DFT results

At the r2SCAN+rVV10 level, the reaction W-O + HF → W-F + H-O of one molecule with one W-O bond in amorphous WO3 (at one 1.93 Å bond picked as typical, with the attacked W bonded to 6 O, and the leaving O to 2 W at an angle of 109° to the bond, with the molecule beside it, before it reacts) (remark: a learned potential made the glass; its cells are open ones, with large voids) shows a distance from the attacked W to the leaving O of 1.92 Å, a distance from the attacked W to the molecule's F of 3.99 Å, a distance from the molecule's F to the transferred H of 0.94 Å and a distance from the leaving O to the transferred H of 2.82 Å.